Calculations on Pt3Rb2S4 [Fmmm] with GGA-PBEsol yield a static k value of 10.5. With GGA-PBEsol, we obtain for Ga2CdO4 spinel a static k value of 11.6. Calculations on Zn4Li4AsP3 [P-43m] with GGA-PBE (remark: doubtful) yield a static k value of 16.9. Calculations on sulvanite-type Cu3TaSe4 [P-43m] with GGA-PBE yield a static k value of 7.1. Calculations on TiGeO4 [Cmmm] with GGA-PBEsol (remark: doubtful: two programs disagree under PBEsol) yield a static k value of 74.0. Calculations on AlGa3B2P6 [Cm] with GGA-PBE yield a static k value of 11.8. Calculations on MgV2O6 [C2/m] with DFT-LDA yield a static k value of 20.4. Calculations on Mg3CdSeTe2S [Pmm2] with GGA-PBEsol yield a static k value of 8.5.